Calculated properties

Q: What does PBEsol give for Zr5IrGa2 [I4/mmm]?
A: The lowest optical-branch frequency at the BZ center (negative for an imaginary mode) is 101.2 cm^-1.

Q: What does r²SCAN give for LaYRh2In4 [C2/m] (at 3 GPa)?
A: The maximum first-shell Rh–neighbour separation r$_{max}$ is 3.206 Å and the volumetric strain is -3.083 %.

Q: What does r²SCAN give for FeSbO4 [I41md] (+2.4% biaxial strain in the (001) plane)?
A: The volume is 11 Å^3/atom.

Task: estimate the PET-OMAD-S (machine-learned potential) result for Na4Si3Ge [Pmm2].
Answer: lowest optical-branch frequency at the BZ center (negative for an imaginary mode) 49.13 cm^-1

Q: What does r²SCAN give for Al$_8$Au [I4/mmm] (+1.5% (100) biaxial strain)?
A: The lattice constant c is 4.036 Å, the density is 4.692 g/cm3, the mean nearest-neighbour (NN) spacing is 2.798 Å, the minimum first-shell coordination distance d$_{min}$ of Al is 2.794 Å, the maximum first-shell Al–neighbour separation r$_{max}$ is 2.881 Å and the strain along the (100) plane normal is -0.990 %.

Task: estimate the PBEsol result for NbMnSr$_2$O$_6$ [Fm-3m] (remark: doubtful).
Answer: formation energy from the elements -2.8 eV atom⁻¹

Q: What does r²SCAN give for Al$_3$Sc$_9$O$_2$ [P-3m1]?
A: The density of electronic states g(E) within roughly 0.4 eV on either side of the Fermi level is 0.830 states/eV per atom.

Task: estimate the HSE06 result for AlZr$_3$O [Cmcm].
Answer: formation energy from the elements -1.4 eV atom⁻¹